DFT results

CmCl$_3$ in #176 by DFT-HSE06 => theoretical band gap 5.44 eV
InAlB2N4 in P3m1 by vdW-DF => theoretical band gap 0.71 eV
CrZrAs in #62 by DFT-HSE06 => theoretical band gap 0.00 eV
Zr$_2$SnSrO$_6$ in #146, under 8 GPa pressure by DFT-HSE06 => theoretical band gap 3.71 eV
PtTi$_2$SiGe in #71 by HISS+SOC => theoretical band gap 0.00 eV
C6H4Se4 in P21/c by TASK => theoretical band gap 1.68 eV
PbMgSSe in #187 by HSE06@PBE => theoretical band gap 1.14 eV
RuPt4Ni3 in I4/mmm by DFT-HSE06 => theoretical band gap 0.00 eV
Al5Ga3P4As4 in P1, -4.5% uniaxial strain along [100] by DFT-HSE06 => theoretical band gap 0.00 eV
PtSn$_3$S$_3$Se$_5$ in #156 by MS2 => theoretical band gap 0.51 eV
Al$_3$Ru$_2$ in #139, under 7.5 GPa pressure by HSE03 => theoretical band gap 0.00 eV
RhC$_4$N$_2$H$_4$Br$_2$ in #65 by DFT (LDA) => theoretical band gap 0.00 eV
Cu$_3$Ag$_7$ in #12, under 4 GPa pressure by DFT-r2SCAN => theoretical band gap 0.00 eV
Sc2C in P-3m1 by LAK => theoretical band gap 0.00 eV
PbSnCu$_8$Pt$_6$ in #2 by DFT-PBEsol => theoretical band gap 0.00 eV
Cu$_3$CoSc$_4$ in #25 by MVS => theoretical band gap 0.00 eV